Computed values

dissociation of adsorbed SiH₂I₂ into SiH₂I* and I* on the Ru/Si-terminated (110) surface of CsCl-type RuSi at an extra Si precoverage of 14.4 nm⁻² (surface cell area 0.97 nm²) was studied in optB88-vdW//rev-vdW-DF2 (remark: the same calculation in rev-vdW-DF2 missed its lab check on clean surfaces' barriers), where its activation barrier from the adsorbed reactant equals 0.69 eV and its energy of the transition state relative to the gas-phase reactant equals 0.03 eV.
Within r²SCAN+rVV10//rev-vdW-DF2, the reaction Zr(N(CH3)2)3(Cp)* → Zr(N(CH3)2)3* + (Cp)* on Si-terminated ZrSi2(021) (axes c < a < b) (remark: the same calculation in rev-vdW-DF2 missed its lab check; the path may rise further; only an estimate, as no saddle converged) is found to have an activation barrier from the adsorbed reactant of 1.08 eV and an energy of the transition state relative to the gas-phase reactant of -0.44 eV.
Within RPBE//rev-vdW-DF2, the decomposition of *AlH(CH₃)₂ to *AlH(CH₃) and *CH₃ over Al-terminated θ-CuAl₂(001) already covered by 6.8 I adatoms per nm² (surface cell area 1.46 nm²) (remark: the surface itself rearranges; an adsorbed state may be short-lived) is found to have an activation barrier from the adsorbed reactant of 1.24 eV.
the reaction AlH(CH₃)₂* → AlH(CH₃)* + CH₃* on Al/Ir-terminated IrAl(110) precovered with 2.9 CH₂CHCH₂ per nm² (surface cell area 1.02 nm²) was studied in RPBE//rev-vdW-DF2 (remark: the barrier may be far too high, as the path may not begin at the reactant's lowest pose), where its activation barrier from the adsorbed reactant equals 1.30 eV, its energy of the transition state relative to the gas-phase reactant equals -0.39 eV and its energy of the transition state less that on the clean surface, both relative to the gas equals 1.24 eV.
Within r²SCAN+rVV10//rev-vdW-DF2, the reaction Zr(C2H5)Br3* → Zr(C2H4)Br3* + H* on Al-terminated D023-ZrAl3(110) (remark: the same calculation in rev-vdW-DF2 missed its lab check; the barrier may be too low, as DFT didn't follow the whole path) is found to have an activation barrier from the adsorbed reactant of 0.72 eV.
CO* dissociation to C* and O* on the Si/Ti termination of Ti₅Si₃(0001) was studied in rev-vdW-DF2 (remark: this method missed its lab check; the program warned about an electronic state), where its activation barrier from the adsorbed reactant equals 0.95 eV and its energy of the transition state relative to the gas-phase reactant equals -1.67 eV.
Within r²SCAN+rVV10//rev-vdW-DF2, SiH₃Cl* → SiH₂Cl* + H* on the Si-terminated tetragonal MoSi₂(112) surface with 4.0 PF₃/nm² preadsorbed (surface cell area 1.24 nm²) (remark: the same calculation in rev-vdW-DF2 missed its lab check on clean surfaces' barriers; an adsorbed state may be short-lived; the layer has a lower arrangement that the search missed; the search may have missed a lower arrangement of the layer) is found to have an activation barrier from the adsorbed reactant of 0.43 eV.
Within optB88-vdW//rev-vdW-DF2, the elementary step CH₃CH₂CH₃* → CH₃CH₂CH₂* + H* on the Al/Cu-terminated η2-CuAl(001) surface, with cell axes ordered b < c < a (remark: the same calculation in rev-vdW-DF2 missed its lab check) is found to have an activation barrier from the adsorbed reactant of 1.42 eV and an energy of the transition state relative to the gas-phase reactant of 1.04 eV.
Within RPBE//rev-vdW-DF2, scission of surface-bound IrCl(CO)₃ into surface-bound IrCl(CO)₂ and CO on Ir(111) predosed with O to 7.8 atoms/nm² (surface cell area 1.03 nm²) (remark: the layer rearranges into a higher form than its reference, and a lower one may exist) is found to have an activation barrier from the adsorbed reactant of 0.40 eV, an energy of the transition state relative to the gas-phase reactant of 0.35 eV and an energy of the transition state less that on the clean surface, both relative to the gas of 1.88 eV.
Within RPBE//rev-vdW-DF2, the reaction HfH(cyclo[CCHCHCHCH])Cp(NH)* → Hf(cyclo[CCHCHCHCH])Cp(NH)* + H* on Hf/N-terminated HfN(100) is found to have an activation barrier from the adsorbed reactant of 0.76 eV.
W(CH₃)(CH)* dissociation into W(CH)* and CH₃* on W(110) was studied in RPBE//rev-vdW-DF2, where its activation barrier from the adsorbed reactant equals 0.68 eV.
Within rev-vdW-DF2, the reaction Ru(CH2CHCHCH2)(PhEt)* → Ru(CH2CHCHCH)(PhEt)* + H* on Ru(10-11) (PhEt: ethylbenzene) (remark: this method missed its lab check; an adsorbate's ring lies on the surface, and has nearly left its metal) is found to have an activation barrier from the adsorbed reactant of 0.34 eV.
Within rev-vdW-DF2, the elementary step cyclo[CH(SiCl₃)CHCHCHCH]* → C5H5* + SiCl₃* on HfSi(210) (Si termination, cell axes b < c < a) (remark: this method missed its lab check) is found to have an activation barrier from the adsorbed reactant of 0.42 eV and an energy of the transition state relative to the gas-phase reactant of -0.74 eV.
Within RPBE//rev-vdW-DF2, the reaction Rh(hfac)(CO)2* → Rh(CO)2* + hfac* on Rh(211) precovered with 5.6 Al per nm² (1.78 nm² cell, hfac: hexafluoroacetylacetonate) (remark: it may split as it lands; DFT didn't follow the whole path) is found to have an activation barrier from the adsorbed reactant of 2.16 eV.
SiH₃CH₂CHCH₂* dissociation to SiH₂CH₂CHCH₂* + H* on the CoSi₂(110) surface exposing both Co and Si was studied in optB88-vdW//rev-vdW-DF2 (remark: the same calculation in rev-vdW-DF2 missed its lab check; it probably has a faster way to split; the saddle is mainly another motion than the bond's breaking), where its activation barrier from the adsorbed reactant equals 0.61 eV and its energy of the transition state relative to the gas-phase reactant equals -0.86 eV.
Within r²SCAN+rVV10//rev-vdW-DF2, the reaction Co(acac)2* → Co(CH3C(O)CHC(CH2)O)(acac)* + H* on Co/Si-terminated CoSi(100) precovered with 1.9 acac per nm² (1.56 nm² cell, acac: acetylacetonate) (remark: the same calculation in rev-vdW-DF2 missed its lab check on clean surfaces' barriers; the energy of spin polarization is rev-vdW-DF2's; the slab's lower magnetic state isn't used; may be off by tenths of an eV, from the treatment of spin; may be bound too weakly, as this method favours another spin) is found to have an activation barrier from the adsorbed reactant of 0.98 eV.
the reaction Ru(acac)3* → Ru(CH3C(O)CC(CH3)O)(acac)2* + H* on Al-terminated RuAl(100) precovered with 1.9 CH3CH(CH2)CH3 per nm² (1.61 nm² cell, acac: acetylacetonate) was studied in r²SCAN+rVV10//rev-vdW-DF2 (remark: the same calculation in rev-vdW-DF2 missed its lab check on clean surfaces' barriers), where its activation barrier from the adsorbed reactant equals 2.36 eV and its energy of the transition state less that on the clean surface, both relative to the gas equals -0.15 eV.
Within RPBE//rev-vdW-DF2, loss of one H atom from adsorbed CH₃CCH to the surface, forming CH₃CC* and H*, on Al-terminated Ni₂Al₃(101̄1) is found to have an activation barrier from the adsorbed reactant of 1.47 eV and an energy of the transition state relative to the gas-phase reactant of -0.41 eV.
Within rev-vdW-DF2, the reaction Ti(N(CH3)2)3(Cp)* → Ti(cyclo[CCHCHCHCH])(N(CH3)2)3* + H* on Si-terminated C54-TiSi2(111) (remark: this method missed its lab check) is found to have an activation barrier from the adsorbed reactant of 1.04 eV and an energy of the transition state relative to the gas-phase reactant of -0.19 eV.
loss of one I atom from adsorbed CH₃I to the surface, forming CH₃* and I*, on Si-terminated Mo₅Si₃(110) was studied in RPBE//rev-vdW-DF2, where its activation barrier from the adsorbed reactant equals 0.76 eV and its energy of the transition state relative to the gas-phase reactant equals 0.63 eV.
the dissociation of adsorbed CCHCH₂CHC into adsorbed CCHCHCHC and H on Pt(111) was studied in RPBE//rev-vdW-DF2, where its activation barrier from the adsorbed reactant equals 1.27 eV.
Within RPBE//rev-vdW-DF2, the reaction (CH3)2NNH2* → N(CH3)2* + NH2* on Mo(110) precovered with 1.1 PhMe per nm² (surface cell area 1.75 nm²) is found to have an activation barrier from the adsorbed reactant of 0.32 eV.
Al(CH₃)₂Cl* → Al(CH₃)Cl* + CH₃* over NiAl(110) terminated by Al and Ni, acac precoverage 2.4 nm⁻² (1.64 nm² cell, acac: acetylacetonate) was studied in r²SCAN+rVV10//rev-vdW-DF2 (remark: the same calculation in rev-vdW-DF2 missed its lab check on clean surfaces' barriers; the saddle has no imaginary mode on a rigid slab), where its activation barrier from the adsorbed reactant equals 0.52 eV and its energy of the transition state relative to the gas-phase reactant equals -0.72 eV.
Within RPBE//rev-vdW-DF2, the elementary step CHC* → C2* + H* over Al/Rh-terminated RhAl(110) with 15.8 Al adatoms per nm² (surface cell area 1.01 nm²) (remark: the surface itself rearranges; an adsorbed state may be short-lived) is found to have an activation barrier from the adsorbed reactant of 1.61 eV.